Computed values

Crystal; Space group; Theory; Cell volume per atom [A^3/atom]
In5Al2P4As3; R3m; GFN1-xTB (tight binding); 25.0
TiAgZnIn; P4mm; GAM; 18.4